1. TiSi [Pnma], I bound to the Ti vacancy, I next to 6 Si and 4 Ti, host Si displaced off the lattice sites: PBEsol on rescaled r2SCAN geometries (remark: not checked against measurements; the lowest interstitial has a host atom off its site, which may take a high barrier to reach; in the undisturbed crystal it would dissolve less, bind to vacancies much more strongly and perhaps move faster; the small cell strains the interstitial, raising its energy) vacancy trapping energy of interstitial iodine neglecting zero-point energy (positive when trapping is favorable) 5.37 eV, I–vacancy binding energy (relative to interstitial I, positive for attraction, with r2SCAN ZPE correction) 5.37 eV